First-principles data

Compound  Case  Functional  Bader charge of the reacting Cu atom at the transition state [e]  Bader charge of the reacting Hf atom at the transition state [e]  Bader charge of the reacting Cl atom at the transition state [e]
clean (111) facet of Cu  reaction HfCl4 → HfCl3* + Cl* at a full inhibitor layer of 2,2,6,6-tetramethyl-3,5-heptanedione (enol) (bound by Hthd → C11H19O2* + ½ H2; 1.3 per nm²), less one molecule per cell,, surface cell area 1.48 nm²  r²SCAN+rVV10  0.01  2.18  -0.59